Computed values

transition-state theory on HSE06-D3(BJ)//r2SCAN+rVV10 run on α-cristobalite SiO2(101) surface with 4.9 single silanol groups/nm², reaction O-SiH2Me* + H2O → O-SiHMe(OH)* + H2 (co-reactant's ligand exchange; following O-H* + SiH3Me → O-SiH2Me* + H2; the grafted Si is bonded to one O of the surface), cell area 1.63 nm² (remark: r2SCAN+rVV10 missed its lab check on barriers) finished: log10 of the rate of crossing the barrier in s⁻¹ (from the gas at 1 Torr, per free site, 100 °C) = -8.7, log10 of the rate of crossing the barrier in s⁻¹ (from the gas at 1 Torr, per free site, 200 °C) = -6.9, log10 of the rate of crossing the barrier in s⁻¹ (from the gas at 1 Torr, per free site, 300 °C) = -5.8, log10 of the rate of crossing the barrier in s⁻¹ (from the gas at 1 Torr, per free site, 400 °C) = -4.9, log10 of the rate constant of crossing the barrier in s⁻¹ (from the adsorbed state, 100 °C) = -6.3, log10 of the rate constant of crossing the barrier in s⁻¹ (from the adsorbed state, 200 °C) = -2.9
transition-state theory on rev-vdW-DF2//r2SCAN+rVV10 run on F/Ge(100)-(2×1) with F-Ge-Ge-F dimers, etch step Br2(g) → Br (on a further Ge and a further Ge) + Br (on the site's own Ge), with the surface's Ge-Ge parted, and Ge-F formed (the first reaction of Br2 near the Ge-Ge back bond of (*Ge)2GeF2; once the site has reacted with 1 F2), cell area 1.28 nm² (remark: r2SCAN+rVV10 missed its lab check on barriers; another bond may react more easily) finished: log10 of the rate of crossing the barrier in s⁻¹ (from the gas at 1 Torr, per free site, 25 °C) = 1.1, log10 of the rate of crossing the barrier in s⁻¹ (from the gas at 1 Torr, per free site, 250 °C) = 1.3, log10 of the rate of crossing the barrier in s⁻¹ (from the gas at 1 Torr, per free site, 600 °C) = 1.6, log10 of the rate constant of crossing the barrier in s⁻¹ (from the adsorbed state, 25 °C) = 7.9, log10 of the rate constant of crossing the barrier in s⁻¹ (from the adsorbed state, 250 °C) = 9.7, log10 of the rate constant of crossing the barrier in s⁻¹ (from the adsorbed state, 600 °C) = 10.6
transition-state theory on rev-vdW-DF2//r2SCAN+rVV10 run on Si(100)-(2×1), with one Cl on each dimer atom, etch step FNO(g) → F (held as an anion, near the surface but with no covalent bond to it) + NO (near the surface, with no covalent bond to it), with none of the surface's bonds parted, where the NO is held as a cation (the first reaction of FNO near the Si-Si back bond of (*Si)2(*SiCl)SiCl), 1.18 nm² cell (remark: r2SCAN+rVV10 missed its lab check on barriers; a lower path may exist; another bond may react more easily; the saddle may be that of another motion) finished: log10 of the rate of crossing the barrier in s⁻¹ (from the gas at 1 Torr, per free site, 25 °C) = 2.8, log10 of the rate of crossing the barrier in s⁻¹ (from the gas at 1 Torr, per free site, 250 °C) = 2.4, log10 of the rate of crossing the barrier in s⁻¹ (from the gas at 1 Torr, per free site, 600 °C) = 2.3, log10 of the rate constant of crossing the barrier in s⁻¹ (from the adsorbed state, 25 °C) = 11.9
transition-state theory on HSE06-D3(BJ)//r2SCAN+rVV10 with a ωB97M-V cluster correction run on β-Si3N4(0001) with 6.0 NH2 and 6.0 NH per nm², reaction N-WF3(NH2)2* + NH3 → N-WF2(NH2)3* + HF (co-reactant's ligand exchange; following N-H* + WF6 → N-WF5* + HF and then N-WF5* + NH3 → N-WF4(NH2)* + HF and then N-WF4(NH2)* + NH3 → N-WF3(NH2)2* + HF; the grafted W is bonded to one N of the surface; one surface proton has also moved), 1.50 nm² cell (remark: r2SCAN+rVV10 missed its lab check on barriers; a higher saddle may lie on the way; the products lie above the transition state) finished: log10 of the rate of crossing the barrier in s⁻¹ (from the gas at 1 Torr, per free site, 100 °C) = -4.1, log10 of the rate of crossing the barrier in s⁻¹ (from the gas at 1 Torr, per free site, 200 °C) = -2.6, log10 of the rate of crossing the barrier in s⁻¹ (from the gas at 1 Torr, per free site, 300 °C) = -1.6, log10 of the rate of crossing the barrier in s⁻¹ (from the gas at 1 Torr, per free site, 400 °C) = -0.9